Calculated properties

SC16 AlAs
functional: MACE-MPA-0 (machine-learned potential)
G_H: 34.56 GPa
Young's modulus (Voigt–Reuss–Hill average): 87.52 GPa
second-order elastic constant C11: 103.9 GPa
second-order elastic constant C12: 41.65 GPa
second-order elastic constant C44: 37.04 GPa
lab value: AlAs (F-43m): shear modulus = 42.4 GPa, Young's modulus = 116 GPa